DFT results

[r2SCAN meta-GGA] Bi11CmO12(SO3)6 (P1): mean atomic volume = 14 Å^3/atom